{"formula": "B₇AsP₆", "sg": "C2", "xc": "DFT (r2SCAN)", "density ρ [g/cm³]": 3.34, "decomposition energy ΔEd (compound minus competing phases) [meV atom⁻¹]": 8, "cohesive energy per atom [eV per atom]": 5.18}
{"formula": "Pb₂BF₇", "sg": "R3̄m", "xc": "r2SCAN+rVV10", "density ρ [g/cm³]": 5.12, "decomposition energy ΔEd (compound minus competing phases) [meV atom⁻¹]": 117, "cohesive energy per atom [eV per atom]": 4.58}
{"formula": "SrNd3Os4Si12", "sg": "Imm2", "xc": "DFT (r2SCAN)", "density ρ [g/cm³]": 7.46, "decomposition energy ΔEd (compound minus competing phases) [meV atom⁻¹]": 43, "N(EF) [per eV per atom]": 0.34}
{"formula": "ZrOsIrAl", "sg": "F-43m", "xc": "DFT (r2SCAN)", "density ρ [g/cm³]": 13.29, "decomposition energy ΔEd (compound minus competing phases) [meV atom⁻¹]": 17, "cohesive energy per atom [eV per atom]": 6.95}
{"formula": "Rb2LiTaO4", "sg": "C2221", "xc": "DFT (r2SCAN)", "density ρ [g/cm³]": 4.81, "decomposition energy ΔEd (compound minus competing phases) [meV atom⁻¹]": 30, "cohesive energy per atom [eV per atom]": 5.28}
{"formula": "W₆BaN₉", "sg": "P6̄2m", "xc": "DFT (r2SCAN)", "density ρ [g/cm³]": 10.96, "cohesive energy per atom [eV per atom]": 6.47, "N(EF) [per eV per atom]": 0.149}
{"formula": "ZnMg₂O₃", "sg": "Immm", "xc": "r2SCAN+rVV10", "density ρ [g/cm³]": 4.80, "decomposition energy ΔEd (compound minus competing phases) [meV atom⁻¹]": 22, "cohesive energy per atom [eV per atom]": 4.86}
{"formula": "dititanium oxide", "sg": "Pnnm", "case": "without spin polarization", "experiment": "Ti2O (hexagonal, P-3m1): density 5 g/cm³ (X-ray density)", "xc": "DFT (r2SCAN)", "density ρ [g/cm³]": 5.14, "cohesive energy per atom [eV per atom]": 6.04, "N(EF) [per eV per atom]": 0.289}
{"formula": "RhGe16F31", "sg": "P1", "xc": "r2SCAN+D4", "density ρ [g/cm³]": 3.94, "decomposition energy ΔEd (compound minus competing phases) [meV atom⁻¹]": 68}
{"formula": "Ni₁₅Sc₆Si₇", "sg": "R3̄m", "xc": "DFT (r2SCAN)", "density ρ [g/cm³]": 6.14, "decomposition energy ΔEd (compound minus competing phases) [meV atom⁻¹]": 40, "cohesive energy per atom [eV per atom]": 5.26, "N(EF) [per eV per atom]": 0.66}
{"formula": "Sc₇GeN₅", "sg": "P4mm", "case": "without spin polarization", "xc": "DFT (r2SCAN)", "density ρ [g/cm³]": 4.33, "cohesive energy per atom [eV per atom]": 5.94, "N(EF) [per eV per atom]": 0.563}
{"formula": "AlCuPt₄", "sg": "C2/m", "xc": "DFT (r2SCAN)", "density ρ [g/cm³]": 16.77, "decomposition energy ΔEd (compound minus competing phases) [meV atom⁻¹]": 59, "cohesive energy per atom [eV per atom]": 5.53, "N(EF) [per eV per atom]": 0.58}
{"formula": "Ga₂GeO₅", "sg": "Pbam", "experiment": "Ga2GeO5 (Pnnm): density 4.98 g/cm³", "xc": "hybrid DFT (HSE06)", "density ρ [g/cm³]": 5.24, "decomposition energy ΔEd (compound minus competing phases) [meV atom⁻¹]": 91}
{"formula": "B₄As₂O₉", "sg": "P3", "xc": "DFT (r2SCAN)", "density ρ [g/cm³]": 2.66, "decomposition energy ΔEd (compound minus competing phases) [meV atom⁻¹]": 54, "cohesive energy per atom [eV per atom]": 5.77}
{"formula": "LiSiB₆", "sg": "Cmce", "xc": "r2SCAN+rVV10", "density ρ [g/cm³]": 2.36, "decomposition energy ΔEd (compound minus competing phases) [meV atom⁻¹]": -68, "cohesive energy per atom [eV per atom]": 5.74}
{"formula": "AlBeMnMo₂Nb₂Si", "sg": "P4/mbm", "xc": "DFT (r2SCAN)", "density ρ [g/cm³]": 7.15, "decomposition energy ΔEd (compound minus competing phases) [meV atom⁻¹]": 143, "cohesive energy per atom [eV per atom]": 5.22, "N(EF) [per eV per atom]": 0.32}
{"formula": "Sr7Ca2O9", "sg": "P2/m", "xc": "DFT (r2SCAN)", "density ρ [g/cm³]": 4.61, "decomposition energy ΔEd (compound minus competing phases) [meV atom⁻¹]": 66, "cohesive energy per atom [eV per atom]": 5.31}
{"formula": "Nb₃TiAg₄O₁₂", "sg": "R3c", "xc": "DFT (r2SCAN)", "density ρ [g/cm³]": 6.57, "decomposition energy ΔEd (compound minus competing phases) [meV atom⁻¹]": 59, "cohesive energy per atom [eV per atom]": 5.50, "N(EF) [per eV per atom]": 0.27}
{"formula": "Al₂CuNdLa₂O₉", "sg": "P2/c", "xc": "DFT (r2SCAN)", "density ρ [g/cm³]": 6.87, "decomposition energy ΔEd (compound minus competing phases) [meV atom⁻¹]": 8}
{"formula": "Ca3Zn3Al9Te20", "sg": "R3", "xc": "DFT (r2SCAN)", "density ρ [g/cm³]": 4.56, "cohesive energy per atom [eV per atom]": 3.29, "N(EF) [per eV per atom]": 0.342}
{"formula": "NdOsB4", "sg": "Pbam", "xc": "DFT (r2SCAN)", "density ρ [g/cm³]": 9.69, "decomposition energy ΔEd (compound minus competing phases) [meV atom⁻¹]": 35, "N(EF) [per eV per atom]": 0.13}
{"formula": "TcCuO₄", "sg": "P3₁21", "xc": "r2SCAN+U", "density ρ [g/cm³]": 3.77, "decomposition energy ΔEd (compound minus competing phases) [meV atom⁻¹]": 20}
{"formula": "nickel nitrate", "sg": "P1̄", "xc": "r2SCAN+U+rVV10", "density ρ [g/cm³]": 2.86, "decomposition energy ΔEd (compound minus competing phases) [meV atom⁻¹]": 64}
{"formula": "laitakarite (Bi₄Se₂S)", "experiment": "density 8.28 g/cm³ (laitakarite)", "xc": "r2SCAN+D4", "density ρ [g/cm³]": 8.05, "decomposition energy ΔEd (compound minus competing phases) [meV atom⁻¹]": 12, "N(EF) [per eV per atom]": 0.08}